formula	case	theory	remark	isotropic hyperfine coupling constant of ¹⁷⁷Hf [MHz]	dipolar ¹⁷⁷Hf hyperfine coupling constant T (A∥ = a<sub>iso</sub> + 2T) [MHz]
m-hafnium oxide	(S<sub>O</sub>–Ta<sub>Hf</sub>) defect complex, charge -1, spin 1, on the O site with 3 Hf at a mean 2.08 Å, about C1 symmetry, nucleus: Hf with 6 O at 2.04 to 2.34 Å and 1 S at 2.37 Å, 4.41 Å from the atom with the most spin	HSE06 hybrid DFT	hardly checked against measurements for such a metal; the isotropic part lacks core polarization	10.6	0.56